DFT results

When an oxygen vacancy close to the interface between amorphous SiO₂ and (-201) β-Ga₂O₃ (1.2 Å into the β-Ga2O3 from interface 2, at a site bonded to 3 Ga + 1 Si) is calculated with TASK (remark: one site in one model; shallow levels aren't counted), the thermodynamically stable charge state with Fermi level at the valence band edge of β-Ga₂O₃ is 2 e and the stable charge with the Fermi level at the CBM of β-Ga₂O₃ is 0.00 e.
We ran r2SCAN meta-GGA on an oxygen vacancy close to the interface between amorphous Al₂O₃ and (-201) β-Ga₂O₃ (β-Ga₂O₃, 3.3 Å from interface 1) (remark: one site in one model; shallow levels aren't counted) and found that its thermodynamically stable charge state with Fermi level at the valence band edge of β-Ga₂O₃ is 2 e and its stable charge with the Fermi level at the CBM of β-Ga₂O₃ is 0.00 e.